{"formula": "Cd3ZnSe4", "sg": "P-43m", "case": "Sb substituting for Se, 1 in 16", "xc": "PBEsol", "substitution energy [eV]": 2.25}
{"formula": "ordered In₀.₅Al₀.₂₅Ga₀.₂₅As₀.₇₅Sb₀.₂₅", "sg": "Pm, no. 6", "case": "Hg at the Al position, sublattice concentration 1/4", "xc": "PET-OMat-S+D3(BJ) (machine-learned potential)", "substitution energy [eV]": 1.05}
{"formula": "ordered Hf₀.₅Zr₀.₂₅Ti₀.₂₅N", "sg": "Pmmm, no. 47", "case": "O at the N position (next to 4 Hf and 2 Ti), sublattice concentration 1/16", "xc": "PBEsol", "substitution energy [eV]": -1.25}
{"formula": "Hf2Mn", "sg": "Fd-3m", "case": "Mg substituting for Mn, 1 in 8", "xc": "r2SCAN", "remark": "doubtful: it includes the strain energy of another functional's geometry", "substitution energy [eV]": 1.15}
{"formula": "HfZrSnSe6", "sg": "P3m1", "case": "Sb substituting for Se (site 1 of 6), 1 in 24", "xc": "r2SCAN", "remark": "doubtful: it includes the strain energy of another functional's geometry", "substitution energy [eV]": 1.86}
{"formula": "Ti4AlC2Sb", "sg": "P-6m2", "case": "Sn substituting for Al, 1 in 4", "xc": "PBE", "remark": "doubtful: it includes the strain energy of another functional's geometry", "substitution energy [eV]": -0.31}
{"formula": "hcp Cd", "sg": "P63/mmc", "case": "Mg substituting for Cd, under +2% of biaxial strain in the (0001) plane, 1 in 36", "xc": "PBEsol", "remark": "doubtful: it includes the strain energy of another functional's geometry", "substitution energy [eV]": -0.22}
{"formula": "SiCO₄", "sg": "P2₁, no. 4", "case": "Ga at the C position, sublattice concentration 1/4", "xc": "PBEsol", "substitution energy [eV]": -1.12}
{"formula": "ordered Ga₀.₅Al₀.₅P", "sg": "R3m, no. 160", "case": "Se at the P position (next to 3 Al and 1 Ga), biaxial ε∥ = +4.5% in (0001) ({111} in cubic indices), 1/14 substitution", "xc": "SevenNet-l3i5 (machine-learned potential)", "substitution energy [eV]": -0.61}
{"formula": "Si₂CGe", "sg": "P3m1, no. 156", "case": "P at the Ge position (site 2 of 3), sublattice concentration 1/9", "xc": "PBEsol", "remark": "doubtful", "substitution energy [eV]": -0.95}
{"formula": "Zr₂V₃Fe", "sg": "R3̄m, no. 166", "case": "Mo at the Zr position, sublattice concentration 1/8", "xc": "PBEsol", "substitution energy [eV]": 0.33}
{"formula": "ordered Cd₀.₅Zn₀.₅Te", "sg": "R3m, no. 160", "case": "Sb at the Cd position, sublattice concentration 1/7", "xc": "PBEsol", "remark": "doubtful: it includes the strain energy of another functional's geometry", "substitution energy [eV]": 2.32}
{"formula": "NaAgCl₂", "sg": "P4/mmm, no. 123", "case": "S at the Cl position (next to 4 Ag and 2 Na), sublattice concentration 1/16", "xc": "PBEsol", "substitution energy [eV]": 1.57}
{"formula": "AlB2-type ZrB₂", "case": "C at the B position, sublattice concentration 1/16", "xc": "optB88-vdW", "remark": "doubtful: it includes the strain energy of another functional's geometry", "substitution energy [eV]": 1.79}
{"formula": "LuNbSe₄", "sg": "P6̄m2, no. 187", "case": "Ta at the Nb position, -1% biaxial strain in the (0001) plane, 1/4 doping", "xc": "r²SCAN+D3(BJ)-ATM", "remark": "doubtful: it includes the strain energy of another functional's geometry", "substitution energy [eV]": 0.09}
{"formula": "Sb₂Se₃", "sg": "Pnma, no. 62", "case": "Cl at the Se position (3-fold site), sublattice concentration 1/24", "xc": "PET-OMAD-S+D3(BJ) (machine-learned potential)", "substitution energy [eV]": -0.69}
{"formula": "TiTaSi₂", "sg": "P6̄m2, no. 187", "case": "Al at the Si position, sublattice concentration 1/18", "xc": "PET-OMAD-S (machine-learned potential)", "substitution energy [eV]": 0.46}
{"formula": "MgSiO₃", "sg": "C2/m, no. 12", "case": "N at the O position (site 2 of 3), sublattice concentration 1/18", "xc": "SevenNet-0+D3(BJ) (machine-learned potential)", "substitution energy [eV]": 5.48}
{"formula": "WSeTe", "sg": "P6̄m2, no. 187", "case": "Bi at the W position (next to 6 Te), -0.5% biaxial strain in the (0001) plane, 1/8 doping", "xc": "r²SCAN+rVV10", "remark": "doubtful: it includes the strain energy of another functional's geometry", "substitution energy [eV]": 2.87}
{"formula": "ordered Sb₂S₁.₅Te₁.₅", "case": "Br at the S position (5-fold site) in a sheet, sublattice concentration 1/6", "xc": "MACE-MPA-0 (machine-learned potential)", "substitution energy [eV]": -0.61}
{"formula": "Zr₃O", "sg": "R3̄c, no. 167", "case": "P at the O position, sublattice concentration 1/8", "xc": "PBE", "substitution energy [eV]": 3.72}
{"formula": "ordered SnSSe₀.₅Te₀.₅", "sg": "P1, no. 1", "case": "Br at the S position (site 4 of 4), sublattice concentration 1/8", "xc": "r²SCAN+D3(BJ)", "substitution energy [eV]": -0.30}
{"formula": "In₂GaAs₂Sb", "sg": "P3m1, no. 156", "case": "Te at the As position (next to 4 In), sublattice concentration 1/8", "xc": "RPBE+D3", "remark": "doubtful: it includes the strain energy of another functional's geometry", "substitution energy [eV]": 0.14}
{"formula": "ordered AlAs₀.₅Sb₀.₅", "sg": "R3m, no. 160", "case": "Sn at the Al position (next to 3 As and 1 Sb), sublattice concentration 1/14", "xc": "PBE", "remark": "doubtful", "substitution energy [eV]": 0.93}